| Compound | Functional | Reactant Zr-S distance to the leaving group [Å] | Total Wiberg-Mayer bond order to the dissociating ligand | Relaxed force constant of the cleaved bond, before cleavage [N/m] | q_Bader(LG), reactant (LG = leaving group) [e] | Electronic dissociation energy to unrelaxed fragments [kJ mol⁻¹] |
|---|---|---|---|---|---|---|
| the gas-phase reaction Zr(OMe)3(SMe) → Zr(OMe)3 + SMe | PBE0-D3(BJ) | 2.464 | 0.91 | 177 | -0.60 | 380 |